{"formula": "cubic HfN (hafnium nitride)", "sg": "Fm3̄m", "case": "Ta solute, chemical-potential range limited by precipitation of the pure elements or by vacancies forming spontaneously, without other compounds as competing phases", "xc": "r2SCAN", "remark": "this method missed its lab check", "equilibrium activation energy for diffusion by the Hf vacancy mechanism, relative to its most stable site (Hf-rich limit) [eV]": 5.39, "activation energy for Hf-vacancy-mediated diffusion at equilibrium under N-rich conditions, referenced to the most stable site [eV]": 4.51}
{"formula": "a free-standing (001) film of 8 cation layers cut from non-polar orthorhombic (Pbcn) Hf0.5Zr0.5O2", "case": "indexed on a 5.0 × 5.7 × 5.2 Å cell, Hf and Zr in alternate planes, bare", "xc": "r²SCAN+rVV10", "remark": "not checked against measurements; the k-mesh can miss a band edge", "electron affinity measured from the bulk EC to the mean of the two surface vacuum levels [eV]": 2.40}
{"formula": "amorphous In-Ga-Zn-O (In:Ga:Zn = 1:1:4)", "case": "O atom (bonded to 1 Ga and 2 Zn; to 1 Ga and 3 Zn without the defect; 3.29 Å from the defect) at interstitial H (charge -1; as H on metal; nearest metals In at 1.8 Å, Ga at 2.4 Å, Zn at 2.6 Å, Zn at 2.7 Å and Ga at 3.3 Å)", "xc": "r2SCAN", "remark": "not checked against measurements; a learned potential made the glass; usually not the lowest form at this charge; without the cell's charged background, about 0.2 eV higher per unit of positive charge; with the core hole its sign may differ", "initial-state O 1s core-level binding energy shift relative to the O average in the defect-free film [eV]": 0.26, "initial-state ΔBE(O 1s) vs. the same atom without the defect [eV]": 0.03}
{"formula": "wurtzite AlN", "case": "zirconium incorporated on the aluminum sublattice, spin magnetic moments of 0 and 1 μB in charge states +1 and 0, respectively", "xc": "HSE06", "remark": "the carrier changes its orbital on the way; from an extrapolated curve; such barriers missed their lab check, and real ones can be far lower", "classical thermal barrier for electron capture from the 1D configuration-coordinate model, starting charge state +1 [eV]": 0.02}
{"formula": "polar orthorhombic (Pca21) ZrO2 with Al on 3.12% of the cation sites, Sc on 3.12% of the cation sites and compensating vacancies on 1.56% of the O sites", "case": "stress-free, one quasi-random Zr30AlScO63 cell", "xc": "LDA", "remark": "not checked against measurements", "bulk modulus K (VRH) [GPa]": 219, "shear modulus (Voigt–Reuss–Hill average) [GPa]": 97}
{"formula": "InGaZnO₄ with an amorphous structure", "case": "reaction Ga-O + H2 → Ga-H + H-O of one molecule with one Ga-O bond, lowest obtained in a survey of bonds of the same type", "xc": "PBE0-D3(BJ) on r²SCAN+rVV10 geometries", "remark": "barely checked against measurements; a learned potential made the glass; probably about 0.2 eV too low, to judge by coupled cluster on molecules; the search is unsure in glasses with a metal; reducing the cations instead may be far more favourable; the attacked bond doesn't fully break", "ΔE‡ (relative to the separated gas molecule and glass) [eV]": 0.93}
{"formula": "amorphous SiO2 with 4.1 OH per nm²", "case": "reaction O-H* + HfCp(OMe)3 → O-Hf(C5H5)(OMe)2* + MeOH (HfCp(OMe)3 = (cyclopentadienyl)trimethoxohafnium) at a full inhibitor layer of bis(dimethylamino)dimethylsilane (bound by SiMe2(NMe2)2 + H* → SiC4H12N* + C2H7N; 2.1 per nm²), less one molecule per cell,, 1.45 nm² cell, gas at 10 Pa", "xc": "transition-state theory on r²SCAN+rVV10", "remark": "not checked against measurements; one patch of a glass that a learned potential made; the reference layer relaxed to a lower form; the slab has a lower form; with estimated vibrations", "Arrhenius activation energy of the reaction from the adsorbed state at 250 °C [eV]": 0.19, "log10(ν / s⁻¹) of the reaction out of the adsorbed state at 250 °C": 9.1, "log10 of the surface reaction rate constant relative to the adsorbed state, k in s⁻¹, T = 250 °C": 7.3, "log10 kr (reverse reaction, kr in s⁻¹) at 250 °C": 10.1, "log10 of the reaction probability per surface collision at 250 °C": -3.6}
{"formula": "monoclinic ZrO₂ with a (012) twin boundary", "xc": "r2SCAN", "remark": "not checked against measurements; a lower structure may exist; may depend on the cell's size", "work of separation (W_sep) [J/m^2]": 1.91}